Simulation summary

Compound & System & Theory & Remark & Transition level above valence band of amorphous InGaZnO4 (0/-1) [eV] \\
\hline
O vacancy with added N near the amorphous SiO$_{2}$/amorphous InGaZnO$_{4}$ interface (model 2) & 0.5 Å from interface 1 on the amorphous InGaZnO$_{4}$ side & HSE06 & one site in one model; the glass itself may hold the carrier; this method missed its lab check & 1.84 \\